Q: What does PBEsol give for CoSc5Se5 in C2/m?
A: The shear modulus μ is 32 GPa and the E-modulus is 84 GPa.